Simulation summary

Calculations on Mg_{Si}-F_{i} in alpha-quartz SiO2 (charge -2, spin 1/2, about C1 symmetry, nucleus: O with 1 Si at 1.67 Å and 1 Mg at 2.19 Å, part of the defect and with the most spin) with r²SCAN on HSE06 geometries yield a ¹⁷O C_Q of -12.9 MHz and a N↑ − N↓ in the atom's Voronoi cell of 0.819 electrons.